Within harmonic transition-state theory on rev-vdW-DF2, the reaction HI* → H* + I* on Mo(110) precovered with 10.7 F per nm² (1.12 nm² cell) (remark: this method missed its lab check on clean surfaces' barriers; the layer rearranges into a higher form than its reference, and a lower one may exist; the layer has a lower arrangement that the search missed; the saddle is mainly another motion than the bond's breaking) is found to have a log10 of the site-normalized backward rate constant in s⁻¹ at unit coverages, 300 °C of -5.3.